Computed values

At the B3LYP-D4/C-PCM level, the third transition state in the aqueous cleavage of the Si-Si bond of Si(SiH3)2F-SiH3 (a cluster model of silicon) by water (helped by H3PO4) (3 further explicit waters, etchant at 1 mol/L, associative path; at this point: 2 H transfers) shows a Si-Si distance (bond to the leaving group) of 4.146 Å and a magnitude of the imaginary frequency of 784 cm-1.
At the B3LYP-D4/C-PCM level, the second transition state in the aqueous cleavage of the Si-Si bond of Si(SiH3)2F-SiH3 (a cluster model of silicon) by water (helped by NH3) (3 further explicit waters, etchant at 1 mol/L, associative path; at this point: Si-Si breaks) shows a Si-Si distance (bond to the leaving group) of 3.323 Å and a magnitude of the imaginary frequency of 110 cm-1.
At the B3LYP-D4/C-PCM level, the first transition state in the aqueous oxidation of the Si-Si bond of Si(OH)3-Si(OH)3 (a cluster model of silicon) by peracetic acid (3 further explicit waters, etchant at 1 mol/L, multistep oxidation; at this point: Si-O forms) shows a Si-Si distance (bond to the leaving group) of 2.351 Å, a magnitude of the imaginary frequency of 71 cm-1, a Si-O distance (forming bond) of 2.855 Å and an angle between the forming bond and the bond to the leaving group of 79 degrees.
According to B3LYP-D4/C-PCM, the earliest transition state on the aqueous H2SO5 oxidation path of the Si-Si bond of the silicon cluster SiH2F-SiH3 (3 further explicit waters, etchant at 1 mol/L, its parts already together, multistep oxidation; at this point: Si-O forms and H transfer) has a Si-Si distance (bond to the leaving group) of 2.359 Å, a magnitude of the imaginary frequency of 111 cm-1, a Si-O distance (forming bond) of 1.881 Å and an angle between the forming bond and the bond to the leaving group of 95 degrees.